Simulation summary

crystal; space group; case; method; calculated bandgap [eV]
Ge3 Pt8 Si5; No. 6; -; PW91; 0.00
Hf1 O8 Ti2 Zr1; No. 6; uniaxial ε_[001] = +2%, ε⊥ = 0; PBE; 3.37